Relaxed structures from a DFT study of O on Sb's site at the Al core of the 30° Shockley partial in AlSb (F-43m)

They can include metastable forms and reference structures, such as a clean host or a free molecule. Learned potentials proposed many of the starting structures, and made any amorphous part.

The defect in the dipole's cell (Al288OSb287, charge +1), relaxed in r2SCAN:
576
Lattice="23.3494 -21.4254 1.0394 22.1577 21.4254 -0.9375 0 0 17.4789" pbc="T T T"
Sb 13.608 10.269 -0.387
Al 16.155 11.137 -0.255
Al 31.298 11.135 -0.338
Sb 18.731 6.686 -0.21
Sb 26.31 6.672 -0.189
Al 28.827 7.546 -0.242
Al 21.26 7.565 -0.18
Sb 21.231 10.239 -0.19
Sb 28.795 10.218 -0.246
Al 23.757 11.123 -0.19
Sb 16.182 13.819 -0.221
Al 18.724 14.699 -0.151
Al 26.277 14.685 -0.183
Al 18.802 4.015 -0.139
Sb 23.757 13.797 -0.147
Sb 18.788 17.375 -0.054
Sb 26.301 17.361 -0.097
Al 21.327 18.281 -0.034
Sb 14.122 -0.487 0.139
Al 24.024 0.439 0.051
Al 16.578 0.46 0.051
Al 14.146 -3.169 0.301
Al 29.312 -3.122 0.274
Sb 31.915 -7.525 0.439
Al 11.689 -6.87 0.498
Sb 11.716 -4.239 0.508
Sb 9.139 -7.636 0.638
Al 34.402 -6.487 0.601
Sb 34.397 -3.712 0.566
Al 6.646 -3.153 0.771
Al 37.031 -3.063 0.935
Sb 6.694 -0.458 0.932
Al 4.244 0.485 1.045
Sb 44.872 -0.462 1.169
Al 42.368 0.446 1.237
Sb 4.606 3.143 1.322
Sb 36.976 -0.421 1.423
Al 7.175 4.015 1.397
Sb 7.237 6.697 1.499
Al 37.458 3.959 1.607
Sb 37.569 6.648 1.646
Al 9.788 7.557 1.707
Sb 34.952 2.961 1.789
Sb 12.44 3.077 1.829
Al 32.593 7.611 1.791
Sb 32.571 10.27 1.821
Al 12.338 11.197 1.769
Sb 30.109 6.646 1.929
Sb 14.909 6.692 1.872
Sb 17.43 10.25 1.941
Al 27.535 11.107 1.947
Sb 10.437 -0.669 1.997
Al 14.967 4.012 1.955
Al 30.164 3.962 2.013
Sb 22.527 6.673 2.013
Al 17.447 7.573 1.961
Al 25.047 7.557 2
Sb 25.015 10.229 1.991
Al 19.964 11.131 1.993
Sb 19.979 13.808 2.036
Sb 27.525 13.779 1.984
Al 22.508 14.698 2.049
Sb 20.079 3.115 2.068
Sb 27.653 3.109 2.056
Al 22.6 4.002 2.077
Sb 22.559 17.374 2.143
Al 25.083 18.28 2.116
Sb 25.346 -0.46 2.228
Al 20.25 0.448 2.247
Al 27.858 0.451 2.219
Sb 17.741 -0.448 2.295
Al 12.822 0.449 2.256
Sb 20.393 -18.299 2.397
Al 22.916 -17.385 2.359
Sb 22.996 -14.706 2.442
Sb 22.938 -4.017 2.38
Al 17.882 -3.122 2.407
Al 25.461 -3.131 2.393
Al 17.929 -13.854 2.502
Al 25.526 -13.805 2.455
Sb 17.959 -11.172 2.531
Sb 25.568 -11.12 2.487
Al 20.479 -10.267 2.485
Al 28.104 -10.214 2.538
Sb 20.469 -7.588 2.468
Sb 28.128 -7.517 2.512
Al 22.991 -6.694 2.454
Sb 15.382 -4.033 2.501
Sb 30.676 -3.858 2.514
Al 15.424 -6.709 2.55
Al 30.673 -6.587 2.599
Al 10.402 -3.285 2.619
Sb 33.166 -11.167 2.699
Al 12.939 -10.295 2.67
Sb 12.925 -7.631 2.708
Al 33.123 -2.62 2.719
Sb 35.709 -7.52 2.757
Al 7.877 -6.76 2.837
Al 34.633 0.338 2.825
Sb 7.888 -4.095 2.904
O 33.042 -0.766 2.902
Al 38.268 -6.695 2.995
Al 8.159 0.458 3.002
Sb 38.321 -4.02 3.094
Al 40.879 -3.141 3.176
Sb 3.07 -0.461 3.237
Al 0.574 0.458 3.298
Sb 41.071 -0.464 3.385
Al 38.564 0.421 3.484
Sb 8.499 3.085 3.565
Sb 38.776 3.106 3.738
Al 36.363 7.585 3.845
Al 11.076 3.916 3.946
Al 33.858 4.122 3.926
Sb 11.073 6.622 3.921
Sb 33.834 6.766 3.963
Al 13.606 7.566 4.033
Sb 13.607 10.265 3.978
Al 31.312 11.131 4.026
Sb 31.511 2.866 4.064
Al 28.844 7.546 4.112
Sb 28.805 10.221 4.116
Al 16.151 11.14 4.116
Al 31.921 0.083 4.178
Sb 16.256 3.117 4.181
Al 18.792 4.004 4.234
Al 26.387 3.997 4.238
Sb 18.723 6.678 4.161
Sb 26.324 6.668 4.176
Al 21.253 7.562 4.192
Sb 21.23 10.238 4.179
Al 23.757 11.125 4.18
Sb 16.173 13.823 4.152
Sb 23.767 13.803 4.221
Al 18.714 14.704 4.223
Al 26.29 14.693 4.186
Sb 29.249 -0.481 4.335
Sb 23.88 3.105 4.267
Sb 18.77 17.381 4.323
Sb 26.342 17.374 4.269
Al 21.306 18.283 4.339
Sb 21.555 -0.455 4.417
Al 24.062 0.436 4.395
Al 16.413 0.453 4.447
Sb 24.158 -18.289 4.538
Al 19.128 -17.398 4.587
Al 26.697 -17.382 4.553
Sb 26.78 -14.704 4.642
Al 21.724 -13.823 4.631
Sb 24.267 -7.579 4.646
Sb 19.156 -4.021 4.587
Sb 26.737 -4.025 4.599
Al 21.667 -3.126 4.555
Al 29.257 -3.135 4.647
Sb 13.883 -0.468 4.565
Sb 19.203 -14.723 4.669
Al 29.32 -13.815 4.712
Sb 21.75 -11.146 4.665
Sb 29.364 -11.128 4.734
Al 16.717 -10.267 4.725
Al 24.276 -10.254 4.665
Sb 16.7 -7.595 4.717
Al 19.211 -6.695 4.654
Al 26.798 -6.697 4.679
Al 14.102 -3.14 4.675
Sb 14.212 -11.182 4.818
Sb 31.927 -7.53 4.806
Sb 34.489 -3.848 4.816
Al 31.902 -10.235 4.855
Al 11.629 -6.7 4.875
Al 34.452 -6.572 4.902
Sb 11.594 -4.001 4.892
Sb 9.133 -7.625 5.006
Al 6.709 -3.158 5.136
Sb 6.969 -0.473 5.242
Al 37.072 -3.087 5.288
Al 4.438 0.456 5.375
Al 35.039 0.689 5.388
Sb 44.789 -0.457 5.552
Al 42.283 0.452 5.622
Sb 37.399 -0.452 5.718
Sb 4.634 3.129 5.68
Al 7.192 4.006 5.746
Sb 7.246 6.691 5.855
Al 37.599 4.076 5.951
Sb 37.623 6.736 6.018
Sb 35.097 3.247 6.096
Al 9.793 7.557 6.068
Al 12.34 11.192 6.137
Sb 12.398 3.051 6.222
Al 30.204 3.879 6.239
Sb 30.122 6.584 6.247
Sb 14.894 6.673 6.247
Al 32.587 7.594 6.173
Sb 32.57 10.257 6.194
Al 14.943 3.987 6.333
Al 17.436 7.561 6.331
Sb 17.424 10.241 6.308
Al 27.535 11.1 6.309
Sb 20.085 3.115 6.432
Sb 27.673 3.081 6.401
Al 22.605 3.999 6.44
Sb 22.53 6.671 6.379
Al 25.051 7.553 6.36
Sb 25.014 10.225 6.358
Al 19.96 11.127 6.361
Sb 19.98 13.804 6.4
Sb 27.519 13.772 6.357
Al 22.508 14.699 6.413
Al 27.888 0.417 6.506
Sb 22.565 17.376 6.5
Al 25.089 18.287 6.469
Sb 17.769 -0.453 6.596
Sb 25.357 -0.463 6.574
Sb 32.948 -0.478 6.598
Al 20.271 0.446 6.575
Al 22.894 -17.392 6.729
Sb 20.364 -18.297 6.761
Sb 22.978 -14.715 6.81
Al 25.507 -13.818 6.825
Sb 20.474 -7.574 6.843
Al 22.996 -6.689 6.825
Sb 15.384 -4.042 6.84
Sb 22.934 -4.015 6.755
Al 17.883 -3.127 6.76
Al 25.455 -3.131 6.761
Al 12.668 0.431 6.808
Al 17.975 -13.806 6.871
Sb 17.978 -11.136 6.905
Sb 25.544 -11.141 6.855
Al 28.079 -10.257 6.91
Al 20.496 -10.249 6.857
Sb 28.082 -7.577 6.88
Al 15.429 -6.717 6.902
Sb 30.599 -4.003 6.863
Al 12.936 -10.307 7
Sb 12.927 -7.643 7
Al 30.615 -6.681 6.969
Al 33.151 -3.11 6.981
Sb 33.166 -11.168 7.064
Sb 35.709 -7.529 7.128
Al 7.87 -6.771 7.214
Al 10.376 -3.28 7.194
Sb 7.865 -4.109 7.311
Al 38.261 -6.691 7.373
Sb 38.314 -4.009 7.486
Sb 3.109 -0.452 7.526
Al 40.872 -3.131 7.562
Al 0.606 0.459 7.61
Al 7.998 0.486 7.559
Sb 10.369 -0.662 7.811
Sb 41.045 -0.454 7.82
Al 38.546 0.486 7.965
Sb 8.458 3.116 7.957
Sb 38.78 3.154 8.133
Al 36.366 7.616 8.22
Al 11.052 3.931 8.328
Al 33.863 4.058 8.323
Sb 11.061 6.633 8.294
Sb 33.856 6.726 8.336
Al 28.849 7.506 8.442
Al 13.6 7.566 8.405
Sb 13.606 10.263 8.35
Al 31.3 11.124 8.388
Sb 16.275 3.121 8.548
Sb 31.394 3.116 8.501
Sb 18.728 6.686 8.529
Sb 26.323 6.654 8.535
Sb 21.228 10.24 8.548
Sb 28.804 10.188 8.466
Al 16.152 11.134 8.484
Al 23.753 11.124 8.546
Sb 16.181 13.816 8.516
Sb 23.886 3.1 8.628
Al 18.801 4.014 8.597
Al 26.402 3.982 8.586
Al 21.258 7.566 8.557
Sb 23.754 13.8 8.591
Al 18.722 14.699 8.589
Al 26.273 14.689 8.551
Sb 26.297 17.365 8.641
Sb 29.077 -0.472 8.747
Al 24.048 0.431 8.745
Al 31.558 0.463 8.664
Sb 18.79 17.375 8.686
Al 21.329 18.282 8.707
Sb 21.526 -0.45 8.785
Al 16.578 0.462 8.789
Sb 24.162 -18.291 8.895
Al 26.702 -17.391 8.909
Al 21.654 -3.122 8.924
Sb 14.122 -0.487 8.878
Al 19.142 -17.391 8.973
Sb 19.21 -14.715 9.044
Sb 26.778 -14.714 9.002
Al 21.73 -13.822 9.007
Sb 21.753 -11.145 9.037
Al 24.277 -10.257 9.038
Sb 24.265 -7.581 9.017
Al 19.201 -6.686 9.025
Al 26.792 -6.698 9.048
Sb 19.14 -4.011 8.959
Sb 26.743 -4.023 8.963
Al 14.146 -3.171 9.039
Al 29.272 -3.136 9.004
Al 29.321 -13.839 9.077
Sb 29.357 -11.153 9.104
Al 16.712 -10.254 9.097
Sb 16.686 -7.581 9.091
Sb 14.194 -11.14 9.191
Al 31.895 -10.262 9.229
Sb 31.912 -7.568 9.179
Al 11.689 -6.874 9.234
Sb 11.716 -4.242 9.245
Sb 34.482 -3.94 9.23
Al 34.448 -6.637 9.301
Sb 9.14 -7.644 9.371
Al 6.643 -3.152 9.511
Al 37.04 -3.073 9.672
Sb 6.688 -0.458 9.672
Al 4.235 0.483 9.786
Sb 44.888 -0.462 9.907
Al 42.39 0.45 9.974
Sb 37.204 -0.411 10.109
Sb 4.599 3.14 10.062
Al 7.17 4.01 10.138
Sb 7.232 6.691 10.241
Al 37.581 4.087 10.352
Sb 37.623 6.746 10.389
Al 9.784 7.548 10.449
Sb 35.072 3.267 10.522
Al 32.589 7.624 10.522
Al 12.341 11.171 10.522
Sb 12.439 3.079 10.569
Sb 14.904 6.699 10.619
Sb 30.098 6.681 10.648
Sb 32.573 10.281 10.556
Sb 10.436 -0.67 10.737
Al 14.966 4.017 10.697
Al 30.15 4.01 10.695
Sb 22.531 6.669 10.744
Al 17.446 7.573 10.701
Al 25.053 7.552 10.72
Sb 25.018 10.225 10.72
Sb 17.426 10.25 10.683
Al 19.962 11.132 10.734
Al 27.538 11.104 10.656
Sb 27.526 13.777 10.71
Sb 20.083 3.115 10.801
Sb 27.652 3.106 10.789
Al 22.605 3.997 10.801
Sb 19.975 13.809 10.779
Al 22.505 14.698 10.789
Sb 32.753 -0.463 10.872
Al 27.798 0.438 10.911
Sb 22.556 17.375 10.887
Al 25.081 18.279 10.858
Sb 25.3 -0.463 10.957
Sb 17.75 -0.445 11.029
Al 12.822 0.45 10.995
Al 20.263 0.447 10.973
Sb 20.393 -18.297 11.134
Al 22.915 -17.392 11.099
Sb 22.932 -4.016 11.119
Al 17.886 -3.119 11.146
Al 25.452 -3.132 11.124
Sb 22.988 -14.716 11.182
Al 17.976 -13.803 11.244
Al 25.516 -13.826 11.194
Sb 25.544 -11.148 11.226
Al 20.496 -10.248 11.225
Sb 20.473 -7.574 11.208
Sb 28.071 -7.586 11.249
Al 22.993 -6.69 11.193
Sb 15.385 -4.029 11.24
Sb 30.564 -4.018 11.235
Sb 17.98 -11.133 11.271
Al 28.076 -10.265 11.277
Al 15.428 -6.705 11.289
Al 30.603 -6.697 11.335
Al 33.086 -3.087 11.318
Al 35.066 0.731 11.316
Sb 33.163 -11.18 11.442
Al 12.942 -10.288 11.408
Sb 12.928 -7.625 11.446
Al 10.403 -3.286 11.357
Sb 35.717 -7.559 11.519
Al 7.879 -6.765 11.571
Sb 7.889 -4.099 11.641
Al 38.267 -6.705 11.735
Al 8.157 0.457 11.742
Sb 38.327 -4.026 11.831
Al 40.889 -3.146 11.922
Sb 3.064 -0.462 11.982
Al 0.567 0.456 12.05
Sb 41.146 -0.476 12.144
Al 38.656 0.401 12.25
Sb 8.498 3.085 12.306
Sb 38.797 3.101 12.487
Al 36.375 7.615 12.595
Al 11.076 3.916 12.688
Al 33.871 4.199 12.713
Sb 11.072 6.623 12.665
Sb 33.833 6.831 12.715
Sb 13.6 10.276 12.746
Al 13.602 7.573 12.785
Al 28.82 7.597 12.82
Sb 28.797 10.259 12.842
Al 31.317 11.136 12.766
Sb 16.259 3.119 12.919
Sb 31.425 3.13 12.872
Sb 18.727 6.678 12.898
Sb 26.317 6.678 12.909
Al 21.259 7.559 12.926
Sb 21.234 10.235 12.915
Al 16.149 11.14 12.86
Al 23.762 11.122 12.913
Sb 16.168 13.822 12.898
Al 26.294 14.686 12.919
Al 31.514 0.442 13.043
Sb 23.87 3.11 13.002
Al 18.797 4.003 12.97
Al 26.373 4.007 12.957
Sb 23.77 13.799 12.957
Al 18.71 14.701 12.969
Sb 26.344 17.368 13.007
Sb 29.028 -0.46 13.139
Al 24.047 0.444 13.134
Sb 18.765 17.378 13.075
Al 21.303 18.281 13.087
Sb 21.547 -0.453 13.161
Al 16.421 0.454 13.183
Sb 24.152 -18.292 13.283
Al 19.143 -17.4 13.338
Al 26.693 -17.388 13.297
Sb 19.159 -4.015 13.329
Sb 26.732 -4.023 13.335
Al 21.671 -3.124 13.297
Sb 13.889 -0.466 13.303
Sb 19.213 -14.721 13.412
Sb 26.774 -14.711 13.385
Al 21.731 -13.823 13.375
Sb 21.751 -11.145 13.408
Al 24.275 -10.256 13.408
Sb 24.26 -7.58 13.388
Al 19.216 -6.688 13.396
Al 26.788 -6.699 13.418
Al 14.105 -3.137 13.414
Al 29.253 -3.124 13.375
Al 29.315 -13.825 13.455
Sb 29.356 -11.141 13.477
Al 16.727 -10.252 13.469
Sb 16.704 -7.583 13.46
Sb 31.915 -7.557 13.545
Sb 14.221 -11.157 13.563
Al 31.896 -10.252 13.6
Al 11.632 -6.696 13.614
Sb 11.596 -3.998 13.63
Sb 34.476 -3.901 13.571
Sb 9.137 -7.621 13.745
Al 34.445 -6.608 13.663
Al 6.711 -3.16 13.873
Al 35.154 0.766 13.917
Al 37.063 -3.107 14.015
Sb 6.969 -0.475 13.982
Al 4.437 0.454 14.118
Sb 44.789 -0.46 14.315
Al 42.282 0.446 14.404
Sb 4.635 3.129 14.423
Sb 37.415 -0.483 14.457
Al 7.193 4.008 14.488
Sb 7.247 6.693 14.599
Al 37.611 4.082 14.693
Sb 35.112 3.259 14.846
Sb 37.632 6.742 14.76
Al 9.794 7.561 14.813
Al 32.592 7.625 14.934
Sb 32.574 10.283 14.947
Al 12.328 11.227 14.905
Sb 12.401 3.051 14.961
Al 30.098 4.098 14.971
Sb 14.898 6.672 14.989
Sb 30.075 6.749 15.005
Sb 17.428 10.24 15.048
Al 14.947 3.986 15.073
Sb 22.531 6.673 15.119
Al 17.441 7.561 15.07
Al 25.05 7.558 15.099
Sb 25.015 10.228 15.097
Al 19.965 11.123 15.1
Al 27.534 11.104 15.054
Sb 19.983 13.8 15.141
Sb 27.52 13.775 15.098
Sb 33.026 -0.399 15.18
Sb 20.085 3.116 15.174
Sb 27.633 3.126 15.153
Al 22.604 4.002 15.182
Al 22.512 14.694 15.152
Sb 22.568 17.371 15.242
Al 25.093 18.281 15.209
Sb 17.77 -0.452 15.338
Al 20.271 0.449 15.322
Al 27.78 0.458 15.297
Sb 25.289 -0.457 15.356
Sb 20.365 -18.301 15.518
Al 22.894 -17.393 15.479
Sb 22.94 -4.012 15.5
Al 17.886 -3.125 15.501
Al 25.462 -3.128 15.505
Al 12.671 0.431 15.546
Sb 22.979 -14.715 15.557
Al 17.982 -13.802 15.611
Al 25.508 -13.815 15.569
Sb 17.983 -11.132 15.647
Sb 25.546 -11.136 15.598
Al 20.5 -10.245 15.599
Al 28.08 -10.248 15.65
Sb 20.477 -7.571 15.586
Sb 28.083 -7.566 15.619
Al 15.432 -6.711 15.645
Al 22.999 -6.686 15.57
Sb 15.386 -4.037 15.581
Sb 30.592 -3.983 15.589
Al 12.942 -10.292 15.746
Sb 12.93 -7.631 15.743
Al 30.617 -6.67 15.699
Al 33.118 -3.048 15.689
Sb 33.165 -11.162 15.813
Sb 35.681 -7.477 15.924
Al 10.377 -3.28 15.933
Al 7.872 -6.77 15.955
Sb 7.867 -4.109 16.05
Al 38.254 -6.689 16.119
Sb 38.295 -4.013 16.228
Al 40.856 -3.131 16.309
Sb 3.113 -0.456 16.271
Al 8.002 0.485 16.297
Al 0.612 0.458 16.362
Sb 10.372 -0.661 16.55
Sb 40.982 -0.453 16.59
Al 38.443 0.45 16.749
Sb 8.462 3.116 16.696
Al 31.364 0.74 16.826
Sb 38.75 3.118 16.884
Sb 11.065 6.633 17.035
Al 36.368 7.612 16.964
Al 11.055 3.931 17.068
Al 33.908 4.045 17.09
Sb 33.863 6.716 17.086
Al 13.602 7.569 17.144
Sb 31.359 3.308 17.184
Sb 16.277 3.118 17.287
Al 26.381 4.005 17.346
Sb 23.874 3.107 17.382
Sb 21.511 -0.45 17.544
Sb 29.12 -0.449 17.502
Sb 24.17 -18.29 17.64
Al 19.119 -17.408 17.725
Al 26.708 -17.384 17.651
Sb 26.785 -14.705 17.744
Sb 19.14 -4.013 17.701
Sb 26.771 -3.995 17.71
Al 21.654 -3.122 17.668
Sb 19.2 -14.729 17.787
Al 21.722 -13.824 17.751
Al 29.327 -13.823 17.819
Sb 21.756 -11.145 17.78
Sb 29.365 -11.131 17.845
Al 16.711 -10.258 17.84
Al 24.282 -10.247 17.782
Sb 16.686 -7.584 17.833
Sb 24.281 -7.568 17.76
Al 19.2 -6.689 17.768
Al 26.811 -6.675 17.793
Sb 14.195 -11.144 17.933
Al 31.901 -10.233 17.973
